DFT results

Compound	Case	Theory	Remark	Adsorption energy with surface reaction, referenced to the gas-phase molecule (exothermic negative) [eV]
SiH3Cl precursor or reactant on an unpassivated α-Al2O3(0001) surface	coverage 0.73 per nm², reacted: split into SiH3 (on O) and Cl (on Al), 1 Si-Cl bond opened	r²SCAN+rVV10	not checked against measurements; other products may be lower	-2.02
Si2H6 adsorbed on bare monoclinic HfO2(-111)	coverage 0.76 per nm², reacted: split into SiH3 (on O) and SiH3 (on Hf), 1 Si-Si bond opened	ωB97M-V//r²SCAN+rVV10	not checked against measurements; other products may be lower	-1.61
Ta(NMe2)5 adsorbed on bare amorphous InGaZnO4	coverage 0.86 per nm², reacted: split into TaC8H24N4 (on Ga and O) and C2H6N (on Ga), 1 Ta-N bond opened	rev-vdW-DF2//r²SCAN+rVV10	not checked against measurements; one small patch, and a learned potential made the glass; other products may be lower	-3.07
tBuCOOH adsorbed on bare RuO2(110)	coverage 0.85 per nm², reacted: split into C5H9O2 (on Ru) and H (on O), 1 O-H bond opened	r²SCAN+rVV10	this method missed its lab check; the slab's magnetism is unchecked; the slab's magnetism is probably much exaggerated; other products may be lower	-3.11
WF6 on the hydroxylated (111) surface of cubic bixbyite In2O3, 3.4 bridging OH nm⁻²	coverage 0.56 per nm², reacted: split into WF5 (on O) and F (on In), 1 W-F bond opened	RPBE-D3//r²SCAN+rVV10	not checked against measurements; other products may be lower	-2.01
atomic H adsorbed on α-cristobalite SiO2(101) with 4.9 Si-CH3 per nm²	coverage 0.61 per nm², reacted: CH4 (with CH3 from the surface, unbound)	ωB97M-V//r²SCAN+rVV10	not checked against measurements; other products may be lower	-0.48
NH2 adsorbed on Ge(100)-(2×1), with one H on each dimer atom	coverage 0.78 per nm², reacted: NH3 (with H from the surface, unbound)	ωB97M-V//r²SCAN+rVV10	not checked against measurements; other products may be lower	-1.95
SiMe2(NMe2)2 adsorbed on Ru(0001), with a full layer of H in fcc hollows	coverage 0.99 per nm², reacted: SiC6H19N2 (with H from the surface, unbound)	vdW-DF2	not checked against measurements; other products may be lower	-0.66
AlMe3 adsorbed on bare NiSi(010), in the setting Pnma, whose b is the shortest axis	coverage 0.89 per nm², reacted: split into AlC2H6 (on Ni and Si) and CH3 (on Si), 1 Al-C and 1 C-H bonds opened and 1 Al-H bond formed	r²SCAN+rVV10	not checked against measurements; the thin slab distorts; counts from the monomer, though the vapour can be largely dimers; the surface is metastable, as it has a lower form; other products may be lower	-2.96
acetylacetone (enol) adsorbed on fluorinated bixbyite Y2O3(111), with 3.1 bridging F per nm²	coverage 0.52 per nm², reacted: split into C5H7O2 (on Y) and H (on O), 1 O-H bond opened	HSE06-D3//r²SCAN+rVV10	not checked against measurements; other products may be lower	-2.79
N,N-dimethylsilylamine adsorbed on clean Co(0001)	coverage 1.19 per nm², reacted: split into SiC2H8N (on Co) and H (on Co), 1 Si-H bond opened	vdW-DF2	the same calculation in r2SCAN+rVV10 missed its lab check; other products may be lower	-1.07
Cl2 adsorbed on bare Ti(0001)	coverage 0.84 per nm², reacted: split into 2 × Cl (on Ti), 1 Cl-Cl bond opened	rev-vdW-DF2	the same calculation in r2SCAN+rVV10 missed its lab check; the program warned about an electronic state	-7.47
trimethylgallium (TMG) on pristine NiAl(110)	coverage 1.08 per nm², reacted: split into GaC2H6 (on Ni) and CH3 (on Al and Ni), 1 Ga-C bond opened	rev-vdW-DF2	the same calculation in r2SCAN+rVV10 missed its lab check	-1.09
Mo(110) with adsorbed CF2 and no other surface species or termination layer	coverage 0.89 per nm², reacted: split into CF (on Mo) and F (on Mo), 1 C-F bond opened	r²SCAN+rVV10	this method missed its lab check; other products may be lower	-5.26
NF3 at bare θ-TaN(0001) with Ta termination	coverage 1.12 per nm², reacted: split into N (on Ta) and 3 × F (on Ta), 3 F-N bonds opened	rev-vdW-DF2	the same calculation in r2SCAN+rVV10 missed its lab check; the surface is metastable, as it has a lower form; other products may be lower	-15.47
Cu(100) with adsorbed O3 and no other surface species or termination layer	coverage 0.99 per nm², reacted: split into O (on Cu) and O2 (on Cu), 1 O-O bond opened	rev-vdW-DF2	the same calculation in r2SCAN+rVV10 missed its lab check; other products may be lower	-4.85
SiHMe3 adsorbed on fluorinated β-Ga2O3(010), with 2.9 terminal F and 8.7 bridging F per nm²	coverage 0.73 per nm², reacted: split into SiC3H9 (on F) and H (on Ga), 1 Si-H bond opened	r²SCAN+rVV10	not checked against measurements; the surface is metastable, as it has a lower form; other products may be lower	-2.00
SiH3Cl on an unpassivated Si(100) wafer surface, p(2×2) with buckled dimers	coverage 0.85 per nm², reacted: split into SiH3 (on Si) and Cl (on Si), 1 Si-Cl bond opened	r²SCAN+rVV10	this method missed its lab check; other products may be lower	-2.34
SiH4 precursor or reactant on an unpassivated β-Mo2N(001) surface	coverage 0.69 per nm², reacted: split into SiH (on Mo) and 3 × H (on Mo), 3 Si-H bonds opened	rev-vdW-DF2	the same calculation in r2SCAN+rVV10 missed its lab check; the surface is metastable, as it has a lower form; other products may be lower	-2.77
SiBr4 on Ir(111) with one fcc-hollow O per four surface Ir atoms in a (2×2) arrangement	coverage 0.98 per nm², reacted: split into SiBr2 (on Ir and O) and 2 × Br (on Ir), 2 Br-Si bonds opened	r²SCAN+rVV10	not checked against measurements; other products may be lower	-3.26
trifluoroacetylacetone (enol) adsorbed on Si0.5Ge0.5(100)-(2×1), with one H on each dimer atom	coverage 0.82 per nm², reacted: C5H6O2F3 (with H from the surface, on Si)	ωB97M-V//r²SCAN+rVV10	not checked against measurements; one random arrangement of the alloy; other products may be lower	-1.48
O2 on 4H-SiC(0001) terminated by one H atom per surface Si atom	coverage 1.02 per nm², reacted: split into 2 × OH (with H from the surface, on Si), 1 O-O bond opened	RPBE-D3//r²SCAN+rVV10	not checked against measurements; other products may be lower	-6.40
SiH4 adsorbed on bare TiN(111), ending in Ti	coverage 1.08 per nm², reacted: split into SiH2 (on Ti) and 2 × H (on Ti), 2 Si-H bonds opened	r²SCAN+rVV10	this method missed its lab check; the slab's magnetism is unchecked; the slab's magnetism is probably much exaggerated	-4.63
2,2,6,6-tetramethyl-3,5-heptanedione (enol) adsorbed on hydroxylated monoclinic ZrO2(-111), with 4.5 bridging OH per nm²	coverage 0.56 per nm², reacted: split into C11H19O2 (on Zr) and H (on O), 1 O-H bond opened	ωB97M-V//r²SCAN+rVV10	not checked against measurements; other products may be lower	-2.05
HBr adsorbed on hydroxylated rutile SnO2(110), with 4.7 terminal OH and 4.7 bridging OH per nm²	coverage 0.78 per nm², reacted: split into Br (unbound) and H (on O), 1 Br-H bond opened	rev-vdW-DF2//r²SCAN+rVV10	not checked against measurements; depends on the slab's thickness; other products may be lower	-0.75
Rh(111) with adsorbed B2H6 and no other surface species or termination layer	coverage 1.01 per nm², reacted: split into B2H5 (on Rh) and H (on Rh), 2 B-H bonds opened	RPBE	the same calculation in r2SCAN+rVV10 missed its lab check	-1.84
AlMe2Cl adsorbed on bare diamond(100), with symmetric dimers (2×1)	coverage 0.99 per nm², reacted: split into AlCH2Cl (on C), CH3 (on C) and H (on C), 1 Al-C and 1 C-H bonds opened	RPBE-D3//r²SCAN+rVV10	the same calculation in r2SCAN+rVV10 missed its lab check; counts from the monomer, though the vapour can be largely dimers; other products may be lower	-6.33
AlMe3 adsorbed on chlorinated rutile TiO2(110), with 2.6 terminal Cl and 2.6 bridging Cl per nm²	coverage 0.87 per nm², reacted: split into AlCH3 (on Cl and O) and C2H6 (unbound), 2 Al-C bonds opened and 1 C-C bond formed	rev-vdW-DF2//r²SCAN+rVV10	not checked against measurements; electrons probably enter the slab's conduction band, so it's sensitive to the cell and method; depends on the slab's thickness; counts from the monomer, though the vapour can be largely dimers; other products may be lower	-3.28
HfI4 adsorbed on bare Cu2O(111)	coverage 0.81 per nm², reacted: CuHfI4 (with Cu from the surface, on Cu and O)	RPBE-D3//r²SCAN+rVV10	not checked against measurements; the surface is metastable, as it has a lower form; other products may be lower	-5.20
HBr on GaN(0001), top Ga atoms three-quarters NH2-terminated and one-quarter NH3-terminated	coverage 0.95 per nm², reacted: split into Br (unbound) and H (on N), 1 Br-H bond opened	ωB97M-V//r²SCAN+rVV10	not checked against measurements; the slab has an unscreened polarization field	-1.20
H2O2 adsorbate on a clean InP(110) substrate	coverage 0.68 per nm², reacted: split into O (on P) and OH2 (on In), 1 O-O and 1 O-H bonds opened and 1 O-H bond formed	HSE06-D3//r²SCAN+rVV10	the same calculation in r2SCAN+rVV10 missed its lab check; other products may be lower	-4.11
HCl adsorbate on a clean TiC(100) substrate	coverage 0.82 per nm², reacted: split into Cl (on Ti) and H (on C), 1 Cl-H bond opened	vdW-DF2	the same calculation in r2SCAN+rVV10 missed its lab check	-1.80